Simulation summary

The reaction 1/2 Cl2(g) → Cl(surface) on initially unpassivated copper (110) surface with chlorine adsorbed to an areal density of 11.2 atoms/nm² (0.72 nm² cell) was studied in r2SCAN+rVV10 (remark: this method missed its lab check; a rebuilt layer, which a real surface needn't reach), where its mean ΔE_rxn from zero up to this coverage equals -1.99 eV and its ΔEr averaged over the coverage interval starting at 8.4 nm⁻² and ending at this coverage equals -1.00 eV. Within HSE06//r2SCAN+rVV10, the reaction H(surface) + HBr(g) → Br(surface) + H2(g) on Si0.5Ge0.5(100)-(2×1), with one H on each dimer atom, after replacing 1.6 H per nm² by Br (1.23 nm² cell) (remark: r2SCAN+rVV10 missed its lab check on metals; one random arrangement of the alloy) is found to have a mean ΔE_rxn from zero up to this coverage of -0.72 eV and a ΔEr averaged over the coverage interval starting at 0.8 nm⁻² and ending at this coverage of -0.72 eV. Within r2SCAN+rVV10, the reaction S(g) → S(surface) on initially unpassivated aluminum (110) surface with sulfur adsorbed to an areal density of 8.9 atoms/nm² (0.90 nm² cell) (remark: this method missed its lab check; a rebuilt layer, which a real surface needn't reach) is found to have a mean ΔE_rxn from zero up to this coverage of -5.12 eV. Within RPBE//r2SCAN+rVV10, the reaction N(surface) + 3 HF(g) → 3 F(surface) + NH3(g) on rearranged form of amorphous Si3N4 with F and NH, after replacing 3.4 N per nm² by 3 F each (1.16 nm² cell) (remark: not checked against measurements; a rebuilt layer, which a real surface needn't reach; its edge-sharing tetrahedra may be unusually reactive; one patch of a glass that a learned potential made) is found to have a mean ΔE_rxn from zero up to this coverage of -3.30 eV and a ΔEr averaged over the coverage interval starting at 2.6 nm⁻² and ending at this coverage of -2.89 eV. Within rev-vdW-DF2//r2SCAN+rVV10, the reaction HF(g) → HF(surface, split or whole) on initially bare HfO2(-111) (monoclinic phase) + 5.3 HF/nm² adsorbed (1.31 nm² cell) (remark: not checked against measurements; a rebuilt layer, which a real surface needn't reach) is found to have a mean ΔE_rxn from zero up to this coverage of -1.72 eV and a ΔEr averaged over the coverage interval starting at 3.1 nm⁻² and ending at this coverage of -1.56 eV. The reaction HCl(g) → HCl(surface, split or whole) on originally adsorbate-free Si(100) with buckled dimer rows in p(2×2) order, with 5.1 HCl nm⁻² added by adsorption (1.18 nm² cell) was studied in HSE06//r2SCAN+rVV10 (remark: r2SCAN+rVV10 missed its lab check on metals; a rebuilt layer, which a real surface needn't reach), where its mean ΔE_rxn from zero up to this coverage equals -2.06 eV and its ΔEr averaged over the coverage interval starting at 3.4 nm⁻² and ending at this coverage equals -0.56 eV. The reaction HF(g) → HF(surface, split or whole) on fluorinated α-Al2O3(0001), with 15.3 bridging F per nm², after adsorbing 5.8 HF per nm² (1.37 nm² cell) was studied in HSE06//r2SCAN+rVV10 (remark: not checked against measurements; a rebuilt layer, which a real surface needn't reach), where its mean ΔE_rxn from zero up to this coverage equals -0.56 eV and its ΔEr averaged over the coverage interval starting at 4.4 nm⁻² and ending at this coverage equals -0.77 eV. The reaction HCl(g) → HCl(surface, split or whole) on OH-terminated amorphous SiO2 (restructured, HCl uptake of 1.4 molecules nm⁻²) (1.45 nm² cell) was studied in RPBE//r2SCAN+rVV10 (remark: not checked against measurements; a rebuilt layer, which a real surface needn't reach; one patch of a glass that a learned potential made), where its mean ΔE_rxn from zero up to this coverage equals -0.29 eV and its ΔEr averaged over the coverage interval starting at 0.7 nm⁻² and ending at this coverage equals -0.38 eV.